Ni4Cu3 in I4/mmm, No. 139, +0.75% isotropic strain within the (001) plane; HSE; density of states within about 0.2 eV of the Fermi energy: 0.368 states/eV per atom; electron spin polarization in an energy window around EF: -47.71 %; largest local spin magnetic moment μ_spin: 0.931 Bohr magnetons
ordered In0.2Ga0.4Al0.4P in C222_1, No. 20; GFN1-xTB (tight binding); atomic volume: 23 A^3/atom
ordered AuBSTe0.5Se0.5 in C2, No. 5; r²SCAN; effective mass of electrons: 0.16 m_0
TiCo2Al in Fm-3m, No. 225, cell parameters taken from TiPt2Al; r²SCAN (remark: doubtful); density of states within about 0.2 eV of the Fermi energy: 0.975 states/eV per atom; average vF: 2.240 10⁵ m/s; electron spin polarization in an energy window around EF: -37.67 %; largest local spin magnetic moment μ_spin: 1.251 Bohr magnetons